Calculated properties

Ar4K2Te (P-6m2) by DFT (r2SCAN) -> magnetic moment 0.0 μB per atom